Computed values

We ran SevenNet-l3i5 (machine-learned potential) on neutral antisite Al on the In sublattice (AlIn) in MgInAl (P4/nmm, No. 129) (54 atoms per supercell, pure elements as reference) and found that its E_f is 0.16 eV.

When an Au-for-vanadium substitution (Au_V) in NbVO₅ (Pnma, No. 62) (on 1 of 4 sublattice sites) is calculated with HSE (remark: doubtful: the moment doesn't fit the electron count, so bands are partly filled on this k-mesh), the calculated gap between the highest occupied and lowest unoccupied levels is 0.000 eV, the M_tot per cell is 1 μB and the largest local magnetic moment (spin contribution) is 0.422 μB.

We ran optB88-vdW on a Pb-for-In substitution (PbIn) in InAl₅As₃Sb₃ (P3m1, No. 156) (on 1 of 4 sublattice sites) (remark: doubtful: the moment doesn't fit the electron count, so bands are partly filled on this k-mesh) and found that its M_tot per cell is 0.556 μB and its largest local magnetic moment (spin contribution) is 0.100 μB.

When MgRh₃In₂ (P3̄m1, No. 164) is calculated with r2SCAN+SOC, the heat of formation is -0.60 eV per atom.

We ran r²SCAN on a P-for-C substitution (PC) in trigonal Ti₂C (R3̄m, No. 166) (on 1 of 12 sublattice sites) and found that its substitution energy E_sub is 0.74 eV.

We ran DD-RSH-CAM on CsNaHgTe2 (I-4m2) and found that its calculated width of the largest electronic gap close to E_F is 1.473 eV and its calculated gap between the highest occupied and lowest unoccupied levels is 1.473 eV.

We ran DFT-LDA on AlGaGeO₅ (Cmc2₁, No. 36) (remark: doubtful: it includes the strain energy of another functional's geometry) and found that its enthalpy of mixing ΔH_mix from the Cmcm end members Ga₂GeO₅ and Al₂GeO₅ is 4.62 meV/atom.

When the (100) facet of Sc₂S₃ (Fddd, No. 70) (3.7 Å thick film) is calculated with GAM, the surface energy γ is 0.61 J/m2.

When the (100) facet of tetragonal CsAgCl₂ (12.4 Å thick film) is calculated with HSE, the surface energy γ is 0.15 J/m2.

We ran MACE-MPA-0 (machine-learned potential) on a neutral vacant Sc site (VSc) in ScIrCoB₂ (I4̄m2, No. 119) (25 atoms per supercell, pure elements as reference) and found that its E_f is 3.71 eV.

We ran GGA-PBEsol on an Au-for-Pt substitution (Au_Pt) in VRuFePt (Pmmm, No. 47) (on 1 of 8 sublattice sites) (remark: doubtful) and found that its density of states within about 0.4 eV of the Fermi energy is 0.875 states/eV per atom, its DOS spin polarization near E_F is -19.85 %, its M_tot per cell is 11.91 μB and its largest local magnetic moment (spin contribution) is 2.018 μB.

We ran vdW-DF-C09 on an Ag-for-Mg substitution (AgMg) in MgCdZnO₃ (C2/m, No. 12) (on 1 of 6 sublattice sites) and found that its M_tot per cell is 1 μB and its largest local magnetic moment (spin contribution) is 0.375 μB.

We ran r2SCAN+D3(BJ) on a neutral Cu interstitial in BaGeOsO6 (P312) (27-atom cell) (remark: doubtful: differences from other cells or methods may come from unequal k-meshes, smearings or other settings) and found that its largest local magnetic moment (spin contribution) is 0.826 μB.

We ran DFT-LDA on Cd₃Pb₂Sn₃S₈ (Pmm2, No. 25) and found that its calculated band gap is 0.00 eV.

We ran GGA-PBEsol on InAlGaAs₂Sb (P1, No. 1) (remark: doubtful: it relaxed to a cell whose proportions differ from the given one's by over 8%) and found that its Vickers hardness (empirical model) is 4.834 GPa, its aggregate compressional wave velocity V_P is 4.482 km s⁻¹, its v_t (polycrystal) is 2.513 km s⁻¹ and its Debye characteristic temperature from elastic data is 279.7 K.

When LaPtAuAl2 (P4/nmm) is calculated with PET-OMAD-S (machine-learned potential), the mean atomic volume is 19.7 Å^3/atom.

We ran r2SCAN+D3(BJ) on ordered GaSe₀.₁₂₅S₀.₈₇₅ (Cm, No. 8) and found that its heat of formation is -0.80 eV per atom.

We ran GGA-PBEsol on a neutral Pt-on-Mn antisite in BaMnPtO6 (P312) (54-atom cell, from the pure elements) and found that its E_f is 3.82 eV.

We ran HSE12s on Ni substituting for Pd in Hf2PdCu2 (P4/mbm) (1 in 6) and found that its density of states within about 0.4 eV of the Fermi energy is 0.668 states/eV per atom.

When Sr3PtAl3Sn2 (P-62m) is calculated with MACE-MPA-0 (machine-learned potential), the mean atomic volume is 25.7 Å^3/atom.

When Cd₂ZnS₂Te (Cm, No. 8) is calculated with r²SCAN, the unit-cell parameter a is 13.95 Å, the b-axis lattice constant is 4.170 Å and the c lattice constant is 5.915 Å.

When a P-for-S substitution (PS) (site 4 of 8) in Ta₂NbWS₈ (P3m1, No. 156) (on 1 of 32 sublattice sites) is calculated with rVV10, the density of states within about 0.4 eV of the Fermi energy is 0.524 states/eV per atom.

We ran BLYP on a Sn-for-Bi substitution (SnBi) in AuInBi (C2/m, No. 12) (on 1 of 8 sublattice sites) (remark: doubtful: it includes the strain energy of another functional's geometry) and found that its substitution energy E_sub is 0.08 eV.

We ran r²SCAN on the (112̄0) facet of LiNbO₂ (R3m, No. 160) (7.2 Å thick film) and found that its E_vac − E_VBM is 3.23 eV.